When the Si_{Al}–Hf_{Al} pair in θ-Al2O3 (charge +1, spin 1/2, on the Al site with 4 O at a mean 1.77 Å and the Al site with 6 O at a mean 1.93 Å, about Cs symmetry, nucleus: Al with 4 O at 1.76 to 1.79 Å, 2.99 Å from the atom with the most spin, mean of 2 alike) is calculated with DD-PBE0 on HSE06 geometries (remark: this charge is never the stable one; the isotropic part lacks core polarization), the isotropic ²⁷Al hyperfine coupling a is 7.83 MHz and the axial ²⁷Al hyperfine coupling b (A∥ = a + 2b) is 5.40 MHz.